compound	case	theory	remark	initial-state Ga 1s binding-energy shift (relative to its element's mean in the defect-free film) [eV]	initial-state Ga 1s binding-energy shift (relative to the same atom without the defect) [eV]
a-GaZnO (Ga:Zn = 5:1)	Ga atom (with a share of the trapped electrons; neighbours O at 1.86, 1.94, 1.97 and 2.02 Å; nearest metal Ga at 2.60 Å; 1.61 Å from the defect) at an O vacancy (charge 0; the missing O was bonded to 3 Ga; nearest metals Ga at 1.4 Å, Ga at 1.6 Å, Ga at 2.0 Å, Ga at 2.8 Å and Zn at 3.1 Å)	r²SCAN	not checked against measurements; a learned potential made the glass; with the core hole its sign may differ	-0.14	0.43
amorphous Ga-Zn oxide (Ga:Zn = 2:1)	Ga atom (with a share of the trapped electrons; neighbours O at 1.84, 1.95 and 2.07 Å; nearest metal Ga at 2.64 Å; 1.54 Å from the defect) at an O vacancy (charge 0; the missing O was bonded to 3 Ga; nearest metals Ga at 1.4 Å, Ga at 1.5 Å, Ga at 2.8 Å, Ga at 3.4 Å and Ga at 3.6 Å)	r²SCAN	not checked against measurements; a learned potential made the glass; includes a lasting rearrangement of the glass; with the core hole its sign may differ	0.01	-0.11